Simulation summary

Formula & Symmetry & System & Functional & Remark & Result \\
\hline
gaseous Se(CF3)2 & - & name: bis(trifluoromethyl)selenium & ωB97M-V without VV10//ωB97X-D3(BJ) & - & dipole moment 1.17 D \\
Cl–Si(100)(2×1) with one Si–Cl bond per dimer atom & - & C atom (in CH3; bonded to 3 H, and to Si of the surface) of reacted AlMe2(OiPr) (split into C4H10AlClO (with Cl from the slab, with no bond to the surface) and CH3 (on Si)), surface concentration Γ = 0.85 nm⁻² & PBEsol ΔSCF on r2SCAN+rVV10 geometries & its lab check passed, but had no case like this; other products may be lower & core-level C 1s binding energy (from the vacuum level of the adsorbate-free surface, calibrated to one measured line) 289.29 eV \\
Si_Ir in the outermost atomic layer of Ir(111) & - & - & rev-vdW-DF2 & this method missed its lab check on pure metals & substitution energy (Si taken from solid Si, Ir returned to solid Ir) -1.05 eV; segregation energy (from the like site 4.4 Å deep, negative if this site is favored) -0.86 eV \\
PdAl & P213 & 0.2 at.% excess Pd & r2SCAN + transition-state theory with r2SCAN vibrations & this method missed its lab check on diffusion in compounds & Arrhenius activation energy at 300 °C of the net-transport (not tracer) diffusivity of Pd 1.90 eV; log10 of the net-transport (not tracer) diffusivity of Pd in cm²/s at 100 °C -30.5; log10 of the net-transport (not tracer) diffusivity of Pd in cm²/s at 300 °C -21.5; log10 of the net-transport (not tracer) diffusivity of Pd in cm²/s at 400 °C -19.1; prefactor of the net-transport (not tracer) diffusivity of Pd 1e-05 cm²/s; activation volume of the net-transport (not tracer) diffusivity of Pd 0.85 atomic volumes \\
wet-etch reaction in which aqueous F⁻ breaks the Si-Si bond of silicon modeled as a Si(SiH$_3$)$_2$(OH)-SiH$_3$ cluster & - & microsolvated by 3 extra waters, 1 mol/L etchant, associative route & LC-ωPBE-D3(BJ)/SMD//B3LYP-D4 & this method missed its lab check & Gibbs energy barrier at 25 °C (largest rise from the reactants or any minimum reached first) 92.9 kJ/mol; log10 of the Eyring rate per bond in s⁻¹ (25 °C, 1 mol/L of etchant) -3.5 \\
surface reaction CH$_3$OH(ads) + O(ads) → CH$_3$O(ads) + OH(ads) on Ru(10$\bar{1}$1) & - & - & optB88-vdW//rev-vdW-DF2 & not checked against measurements & reaction energy (each species adsorbed separately) -0.34 eV \\
aqueous cleavage of the Sn-O bond of Sn(OH)3-OIn(OH)2(H2O) (a cluster model of an oxide of In, Ga, Zn or Sn, such as IGZO or ITO) by HF2⁻ & - & 3 extra explicit H2O, [etchant] = 1 M, incoming ligand coordinates to the metal first & r2SCAN-D4/SMD//B3LYP-D4 & this method missed its lab check; the metal has fewer neighbors than in many solids, so may react far more easily than its film; the metal may hold too few waters; ωB97M-V's barriers on metals are below measured ones; forms with a further bridge, which can be much lower, were left out & Gibbs energy barrier at 25 °C (largest rise from the reactants or any minimum reached first) 55.2 kJ/mol; log10 of the Eyring rate per bond in s⁻¹ (25 °C, 1 mol/L of etchant) 3.1 \\
wurtzite GaN & P63mc & S on N's site next to interstitial F, charge 0 & r²SCAN & such values missed their lab check, which had only other elements & initial-state Ga 2p binding-energy shift from the perfect crystal (one atom 1.9 Å from the defect's centre) 0.21 eV; initial-state Ga 2p binding-energy shift from the perfect crystal (mean over 2 atoms 2.2 Å from the defect's centre) 0.45 eV; initial-state Ga 2p binding-energy shift from the perfect crystal (one atom 2.8 Å from the defect's centre) -0.23 eV; initial-state Ga 2p binding-energy shift from the perfect crystal (one atom 2.9 Å from the defect's centre) -0.21 eV; initial-state Ga 2p binding-energy shift from the perfect crystal (one atom 3.1 Å from the defect's centre) 0.04 eV; initial-state Ga 2p binding-energy shift from the perfect crystal (one atom 3.3 Å from the defect's centre) 0.43 eV \\
sinoite (Si$_2$N$_2$O) & - & H$_\text{i}$–N$_\text{O}$ center, charge +1, spin 1/2, about Cs symmetry, nucleus: Si with 1 O at 1.62 Å and 3 N at 1.71 to 1.74 Å, 3.64 Å from the atom with the most spin, mean of 2 alike & PBEsol on HSE06 geometries & the isotropic part lacks core polarization & isotropic ²⁹Si hyperfine coupling a 5.11 MHz; axial ²⁹Si hyperfine coupling b (A∥ = a + 2b) -0.10 MHz \\
aqueous-phase [Pd(CH$_3$N$_5$)(OH)(H$_2$O)$_2$]+ & - & square planar, singlet, ligand bound by 1 ring N, protonated at ring N; ligand, in any protonation state: 5-aminotetrazolate & B3LYP-D4/C-PCM with 12 explicit outer waters & - & mean bond length from Pd to the ligand's ring N 2.009 Å; mean bond length from Pd to hydroxide 1.992 Å; mean bond length from Pd to water 2.077 Å; number of hydrogen bonds donated to the outer waters 6; number of hydrogen bonds accepted from the outer waters 4 \\
gas-phase reaction MoCl5 + SiH3OSiOSiH3 → Mo(SiCl(OSiH3)2)Cl4 & - & second reactant: a molecular model of a twofold Si, which is a silylene; surface modeled: silica & ωB97X-D3(BJ) & the new group bends back onto the metal, which a surface may not allow & Mo-Cl distance (broken bond, in the product) 2.78 Å; Mo-Cl Mayer bond order (broken bond, in the product) 0.34; Mo-Si distance (new bond in the product) 2.50 Å; Mo-Si Mayer bond order (new bond in the product) 0.85; Si-Cl distance (new bond in the product) 2.08 Å; Si-Cl Mayer bond order (new bond in the product) 0.97 \\
OH* on Al-terminated θ-CuAl$_2$(001) & - & in-plane cell area 1.46 nm² & r2SCAN+rVV10//rev-vdW-DF2 & not checked against measurements; the surface itself rearranges; at best metastable in rev-vdW-DF2; may be far too high, as forms that rebuild the surface were set aside & mean formation energy per adsorbate (16.4 per nm², against H2O(g) and H2(g)) -1.47 eV \\
gas-phase dissociative ionization e⁻ + tBuSH → StBu + H⁺ + 2 e⁻ & - & parent molecule: tert-butanethiol & ωB97M-V//ωB97X-D3(BJ) & not checked against measurements & thermochemical threshold energy at 0 K 17.19 eV \\
gas-phase dissociation SiMe3(tBu) → SiMe3 + tBu & - & - & ωB97M-V//ωB97X-D3(BJ) & not checked against measurements & bond dissociation energy at 0 K 3.60 eV \\
AlN(0001) with three NH$_2$ and one NH$_3$ per four surface Al atoms & - & reaction Ru(cymene)(chd) → Ru(cymene)* + chd (Ru(cymene)(chd) = (1,3-cyclohexadiene)(p-cymene)ruthenium), A = 1.00 nm² per cell & rev-vdW-DF2//r2SCAN+rVV10 & r2SCAN+rVV10 missed its lab check on barriers; a lower path may exist; crowded by its periodic images; from a constrained structure, not a true saddle; the polar slab has an unscreened field & activation barrier (from the adsorbed state) 2.80 eV \\
monoclinic Sc$_7$Cl$_{10}$ & C2/m, no. 12 & - & r2SCAN+rVV10//rev-vdW-DF2 & not checked against measurements; has imaginary modes; open d shells are described poorly without a U; counts from a magnetic state of an element, which rev-vdW-DF2 finds nonmagnetic & formation energy -2.04 eV per atom \\
2H-WS$_2$ & - & Co$_\text{W}$ defect & r2SCAN+rVV10 & this charge state isn't settled & distance from the Co atom to its nearest neighbour, S (charge +1) 2.25 Å; displacement of the Co atom from the lattice site (charge +1) 0.24 Å; distance from the Co atom to its nearest neighbour, S (charge 0) 2.25 Å; displacement of the Co atom from the lattice site (charge 0) 0.23 Å; distance from the Co atom to its nearest neighbour, S (charge -1) 2.18 Å; displacement of the Co atom from the lattice site (charge -1) 0.56 Å \\
Si(110) surface with its remaining dangling bonds terminated by H & - & reaction GeH4(g) → GeH3* + H* (dissociative adsorption) at two bonded surface atoms (bare Ge and bare Ge), A = 1.25 nm² per surface cell & transition-state theory on HSE06-D3(BJ)//r2SCAN+rVV10 with a CCSD(T) cluster correction & r2SCAN+rVV10 missed its lab check on barriers & log10 of the rate constant of crossing the barrier in s⁻¹ (from the adsorbed state, 800 °C) 8.2 \\
Fe single atom + V_Se(top) in free-standing 1H-WSe$_2$ monolayer & - & adsorption site on approach from below & r2SCAN+rVV10 & - & Bader charge of Fe 0.60 e; Hirshfeld moment of Fe 2.94 μB; net spin moment 4 μB; shortest Fe-Se distance 2.38 Å; shortest Fe-W distance 3.02 Å \\
SiHBr–TiSi$_2$(131) adsorption system (Strukturbericht C54 substrate, Si/Ti termination, Miller indices in the a < b < c setting) & - & - & rev-vdW-DF2 & some starts fell apart, so it may be short-lived & net Bader charge on the adsorbate -0.60 e; work function change on adsorption (one adsorbate per 1.11 nm²) 0.14 eV; highest harmonic wavenumber of the adsorbate 1498 cm-1 \\
free-standing (111) slab of polar orthorhombic (Pca21) HfO$_2$ with 5 cation layers & - & polar axis along c, under +1.5% biaxial strain, clean surfaces & r2SCAN+rVV10 & not checked against measurements; the k-mesh can miss a band edge & ionisation energy (polarization's positive face) 5.28 eV; ionisation energy (polarization's negative face) 7.10 eV; electron affinity (polarization's positive face) 2.33 eV; electron affinity (polarization's negative face) 4.15 eV; theoretical band gap (counting any surface states) 2.95 eV \\
cubic Al & Fm$\bar{3}$m, no. 225 & decohesion at a (111) layer of interstitial fluorine atoms, 1 F per 4 primitive in-plane unit cells (planar density 3.63 × 10¹⁴ cm⁻²), electrically neutral cell, fracture plane between layers initially 2.30 Å apart & RPBE on rescaled r2SCAN geometries & not checked against measurements & change in the rigid work of separation per F atom (from the pure crystal's) -1.51 eV; peak traction (in rigid separation, estimated at r2SCAN's peak opening) 4.68 GPa; relative change in the peak traction (from the pure crystal's, estimated at r2SCAN's peak opening) -56.7 % \\
a free-standing (0001) film of 8 cation layers cut from α (corundum, R-3c) Al2O3 & - & indexed on a 4.8 × 4.8 × 13.0 Å cell, with 2 H2O taken up on each face per 20 Å² cell & r2SCAN on r2SCAN+rVV10 geometries & not checked against measurements & energy relative to the bulk α (corundum, R-3c) phase and free H2O at 0 K -41.3 meV per cation \\
insertion reaction RuOF$_4$ + SiH$_2$ → RuO(SiH$_2$F)F$_3$ in the gas phase & - & - & ωB97X-D3(BJ) & a species has a lower, rearranged form & Hirshfeld charge on the Ru in the product 0.77 e; Hirshfeld charge on the Si in the product 0.40 e \\